Simulation summary

| Compound | Symmetry | Theory | Density of states within about 0.2 eV of the Fermi energy [states/eV per atom] | Spin polarization P close to the Fermi level [%] | Largest atomic spin magnetic moment [μB] |
|---|---|---|---|---|---|
| CsMnNiCl6 | P312 | DFT (PBEsol) | 0.538 | 100 | 3.653 |